crystal; case; theory; remark; E_B(C 1s) (adsorbate-free surface E_vac = 0, calibrated to one experimental line) [eV]
SiO2 (amorphous, 4.1 surface OH per nm²); "C atom (in C12H28HfO4; bonded to H, O and 2 C; C-O 1.41 Å, C-C 1.52 Å; one of 3 alike) of reacted Hf(OiPr)4 (split into C9H21HfO3 (on O) and C3H7O (on Si)), θ = 0.34 nm⁻²"; HSE06 ΔSCF on r2SCAN+rVV10 geometries; "its lab check passed, but had no case like this; one small patch, and a learned potential made the glass; the surface is metastable, as it has a lower form; other products may be lower"; 291.75
clean m-HfO2(001); C atom (bonded to 2 H, C and Zn, and to Hf of the surface) of intact adsorbed ZnEt2, θ = 0.95 nm⁻²; PBEsol ΔSCF on r2SCAN+rVV10 geometries; "its lab check passed, but had no case like this; the surface is metastable, as it has a lower form"; 289.49
Br–Si(100)(2×1) with one Si–Br bond per dimer atom; "C atom (in C2H6Ga; bonded to 3 H and Ga; one of 2 alike) of reacted GaMe3 (split into C2H6BrGa (with Br from the slab, with no bond to the surface) and CH3 (on Si)), θ = 0.85 nm⁻²"; HSE06 ΔSCF on r2SCAN+rVV10 geometries; "its lab check passed, but had no case like this; other products may be lower"; 289.09